First-principles data

Q: What does PBEsol give for tetragonal O6ScSr2V [#87]?
A: The lattice constant a is 5.525 Å and the lattice constant c is 7.908 Å.

Task: estimate the r2SCAN result for a cesium-on-barium substitution (Cs_Ba) in cubic BaF2 (25% Cs doping).
Answer: net spin moment of the cell 1 μB and largest spin moment on one atom 0.109 μB

Q: What does PBE give for a thin film exposing the (001) face of CNb (around 9 Å in thickness)?
A: The density of states within about 0.2 eV of the Fermi level is 0.413 states/eV per atom.

Task: estimate the LDA result for a 2D slab of rhombohedral ordered In0.5Ga0.5Se [#160] (1-layer slab) (remark: doubtful).
Answer: ionization potential 6.22 eV

Task: estimate the LDA result for a 2D slab of monoclinic Br2GeI2Sn [#10] (3 monolayers).
Answer: ionization potential 6.37 eV

Task: estimate the LDA result for a phosphorus-on-germanium substitution (P_Ge) (next to 4 Si) in trigonal Ge2Si3Sn [#156] (biaxially strained by +1% in the ordered crystal's own (0001) plane, 1 out of 8) (remark: doubtful).
Answer: net spin moment of the cell 0.135 μB and largest spin moment on one atom 0.024 μB

Task: estimate the LDA result for a 2D slab of hexagonal BN [#187] (3 monolayers).
Answer: cleavage energy 0.16 J/m²

Task: estimate the r2SCAN result for the (101) surface of Zr2Al [I4/mcm] (8.5 Å film).
Answer: surface energy 1.77 J/m²

Q: What does PET-OMat-S+D3(BJ) (machine-learned potential) give for monoclinic ordered HgSe0.4Te0.6 [#5]?
A: The lowest optical phonon at the zone centre (negative if imaginary) is 20.26 cm⁻¹.

Q: What does PBE+rVV10L give for a 2D slab of orthorhombic S4TaW [#51] (4 monolayers)?
A: The density of states within about 0.2 eV of the Fermi level is 0.438 states/eV per atom.

Task: estimate the r2SCAN+D3(BJ) result for a 2D slab of tetragonal MoO5V [#85] (2 monolayers).
Answer: cleavage energy 0.73 J/m²

Q: What does PBE+D4 give for the (100) surface of β-Ga2O3 [C2/m] (6.1 Å film)?
A: The computed smallest direct gap is 2.048 eV.
Experiment gives bulk Ga2O3 (β, C2/m) a smallest direct gap of 4.9 eV (ARPES).

Task: estimate the PBE result for a (11-20) slab of wurtzite BeO (10.8 Å thick layer) (remark: doubtful: it includes the strain energy of another functional's geometry).
Answer: surface energy 1.77 J/m²

Q: What does r2SCAN give for a (11-20) slab of wurtzite Si0.5Ge0.5 [#186] (film thickness: 5.9 Å, termination: H)?
A: The ionization potential is 5.23 eV.

Task: estimate the PBEsol result for B32 AlLi.
Answer: density of states within about 0.4 eV of the Fermi level 0.167 states/eV per atom

Task: estimate the r2SCAN result for a zinc-on-gallium substitution (Zn_Ga) (site 1 of 3) in rhombohedral ordered Ga1.5Al0.5O3 [#146] (1 out of 12).
Answer: net spin moment of the cell 1 μB and largest spin moment on one atom 0.130 μB

Task: estimate the PBE+D3(BJ) result for an arsenic-on-sulfur substitution (As_S) in trigonal Pt2SSe2Te [#156] (1 out of 4).
Answer: substitution energy 0.10 eV

Task: estimate the SevenNet-0 (machine-learned potential) result for orthorhombic Ba6GeI4Si [#43].
Answer: bulk modulus 25 GPa

Q: What does PBE give for monoclinic C3Li2N3NaO3 [#8]?
A: The mean electron mass is 0.68 electron masses.

Q: What does PBEsol give for a (001) slab of orthorhombic ReW2 [#69] (13.2 Å thick layer) (remark: doubtful: it includes the strain energy of another functional's geometry)?
A: The surface energy is 3.68 J/m².

Task: estimate the LDA result for triclinic Al6Ga3In2P12Sc [#1].
Answer: energy of formation -0.48 eV per atom

Q: What does HSE06@PBE give for Sr3AlN3 [P63/m]?
A: The computed smallest direct gap is 1.537 eV.

Q: What does PBEsol give for monoclinic Ge2O8SiSn [#5]?
A: The density is 3.796 g/cm³, the mean distance to the nearest neighbour is 1.719 Å, the lattice constant a is 7.053 Å, the lattice constant b is 7.027 Å, the lattice constant c is 7.416 Å and the β of the conventional cell is 90.03 °.

Task: estimate the HSE06+D3(BJ) result for a (0001) slab of α-quartz O2Si (5.5 Å thick layer).
Answer: electron affinity 4.33 eV
Experimentally, O2Si (phase not stated) has an electron affinity of 0.9 eV.